Simulation summary

| crystal | space group | case | method | E$_{vac}$ − E$_{VBM}$ [eV] |
|---|---|---|---|---|
| ScAlN$_2$ (scandium aluminum nitride) | P4/mmm | (110) surface plane, 8.5 Å film | HSE06 | 4.16 |
| AlBN2 | - | (11-20) film, about 7 Å thick | HSE06@PBE | 5.83 |